According to HSE06-D3(BJ)//r2SCAN+rVV10, the etch step (*Ge)GeH3 + HF(g) → *GeH + GeH3F(g) (HF breaking the last Ge-Ge back bond) on Ge(111), with one H on each top Ge atom (1.25 nm² cell) (remark: r2SCAN+rVV10 missed its lab check on barriers) has a reaction barrier measured from the adsorbed initial state of 1.89 eV, a TS energy relative to isolated reactants of 1.74 eV and a ΔE‡_rev (adsorbed products → TS) of 1.67 eV.
According to RPBE//r2SCAN+rVV10, the reaction O-Ni(acac)* + H2O + H2O → O-Ni(OH)* + Hacac + H2O (co-reactant's ligand exchange; following O-H* + Ni(acac)2 → O-Ni(acac)* + Hacac; the grafted Ni is bonded to one O and one OH of the surface) on hydroxylated α-cristobalite SiO₂(101) with 4.9 single silanols per nm² (surface cell area 1.63 nm²) (remark: r2SCAN+rVV10 missed its lab check on barriers; no saddle was found) has an activation energy with respect to the adsorbed reactant of 1.12 eV.
At the ωB97M-V//r2SCAN+rVV10 level, the etch step (*N)2(*NH)SiF + HF(g) + H2O(g) → (*N)(*NH)SiF2 + *NH + H2O(g) (HF breaking the Si-N back bond (to *N), with H2O as the proton's relay) on β-Si3N4(0001) with 6.0 NH2 and 6.0 NH per nm² (1.50 nm² cell) (remark: r2SCAN+rVV10 missed its lab check on barriers; a barrierless path may exist; a higher saddle may lie on the way; the saddle covers only a later part of the step) shows a reaction barrier with respect to the adsorbed reactant of 1.26 eV and a transition state energy with respect to the separated reactants of 0.03 eV.
According to HSE06-D3(BJ)//r2SCAN+rVV10 with a ωB97M-V cluster correction, the etch step (*Si)2(*SiH)SiI + I2(g) → (*Si)(*SiH)SiI2 + *SiI (I2 breaking the Si-Si back bond) on H/Si(100)-(2×1) with H-Si-Si-H dimers (1.18 nm² supercell) (remark: r2SCAN+rVV10 missed its lab check on barriers; a lower path may exist) has a reaction barrier measured from the adsorbed initial state of 1.68 eV, a TS energy relative to isolated reactants of 1.23 eV, a back-reaction barrier of 0.95 eV and an overall energy barrier (largest rise from any state to a later one) of 1.68 eV.